When cadmium on the magnesium site in tetragonal Mg2YPd5 in I4/mmm (sublattice concentration 1/8) is calculated with HSE06, the ΔE_sub is 0.6 eV.
When a neutral gold-on-cobalt antisite defect in tetragonal Hf5Co2Au in I4/mcm (32 atoms per supercell) is calculated with HSE06, the density of states N(E) averaged over approximately EF ± 0.4 eV is 0.638 states/eV per atom.
When bismuth on the antimony site (10-fold site) in monoclinic Au7Sb3 in C2/m (16.7% Bi substitution) is calculated with PBEsol, the density of states N(E) averaged over approximately EF ± 0.4 eV is 0.367 states/eV per atom.
When yttrium on the titanium site in cubic TiCr2 in Fd-3m (sublattice concentration 1/8) is calculated with optB88-vdW, the density of states N(E) averaged over approximately EF ± 0.4 eV is 0.825 states/eV per atom.
We ran rMS-RPBEl on a neutral titanium-on-aluminum antisite defect in tetragonal TiRu3Al2 in P4/mmm (vs. pure elements, 24 atoms/cell) (remark: doubtful: it includes the strain energy of another functional's geometry) and found that its defect formation enthalpy ΔHf is -0.5 eV.
We ran r²SCAN+rVV10 on CoPdZn6 in P4/mmm and found that its density of states N(E) averaged over approximately EF ± 0.4 eV is 0.472 states/eV per atom.
When a (010)-oriented surface of monoclinic Ga3BNAs3 in Cm (thickness t = 3.7 Å) is calculated with PBEsol, the calculated energy band gap is 1.8 eV.
We ran PBEsol on a (110)-oriented surface of tetragonal Fe6PtPdNi2 in P4mm (thickness t = 3.7 Å) and found that its surface energy per unit area is 2.4 J/m².
When orthorhombic BaIrIn2 in Cmcm is calculated with PBEsol, the formation enthalpy is -0.4 eV/atom.
When a (010)-oriented surface of monoclinic TiTaO4 in P2/c (thickness t = 16.9 Å) is calculated with r2SCAN, the net spin moment is 0.2 μB/atom.
When the (010) surface of Sc2Zr2O7 in C2/m (8.9 Å film) is calculated with PBEsol, the ionization potential (IP) is 6.9 eV.
We ran MACE-MPA-0 (machine-learned potential) on a neutral gadolinium-on-aluminum antisite defect in rhombohedral GdAlO3 in R-3c (vs. pure elements, 40 atoms/cell) and found that its defect formation enthalpy ΔHf is 2.6 eV.